[transition-state theory on r2SCAN+rVV10] clean (111) facet of Cu, reaction [C4H9O3P]H* + Hf(OtBu)4 → [C4H9O3P]Hf(OtBu)3* + tBuOH (Hf(OtBu)4 = tetrakis(tert-butoxo)hafnium) at a full inhibitor layer of butylphosphonic acid (bound by BuPO3H2 → PC4H10O3* + ½ H2; 5.4 per nm²), less one molecule per cell,, supercell area 1.48 nm², p_gas = 10 Pa (remark: not checked against measurements; a higher saddle may lie on the way; an unconfirmed saddle; the reference layer relaxed to a lower form; with estimated vibrations): Arrhenius activation energy referenced to the adsorbed state at 250 °C = 2.85 eV, base-10 logarithm of the Arrhenius A factor for reaction from the adsorbed precursor state in s⁻¹ at 250 °C = 12.7, log10(k/s⁻¹) from the adsorbed state at 250 °C = -14.8, log10 of the reactive sticking coefficient at 250 °C = -29.3
[ωB97M-V/C-PCM//B3LYP-D4] the aqueous cleavage of the Si-N bond of Si(NH2)2-NH in the ring Si(NH2)2NH(SiH2NH) (a cluster model of silicon nitride) by water, 3 further explicit waters, in pure water, associative path (remark: this method missed its lab check; the change with temperature is unreliable; ωB97M-V's Si-N barriers are far below those from measured etch rates): common logarithm of the transition-state theory (TST) rate per bond per second in pure water at 80 °C = 0.0, common logarithm of the transition-state theory (TST) rate per bond per second in pure water at 160 °C = 0.9